Simulation summary

With HSE06, we obtain for a near-interface Ga vacancy, SiO2 on the polar faces of GaN (in GaN, 0.6 Å from interface 1 (GaN (0001), Ga face, against SiO2), 3 N + 1 O neighbours) (remark: one site in one model; a metastable level; includes a wider rearrangement of the stack; the carrier is trapped on other atoms nearby; this method missed its lab check; includes rebonding) an ε_vert(+2→+1) − E_VBM(GaN) of 2.11 eV, an E_rel (q: +2 → +1, after the vertical transition) of 1.42 eV, an ε_vert(+1→+2) − E_VBM(GaN) of -0.14 eV, an E_rel (q: +1 → +2, after the vertical transition) of 0.84 eV and an offset ΔQ of the potential energy minima in the configuration coordinate diagram, +2/+1 of 9.0 amu^½ Å.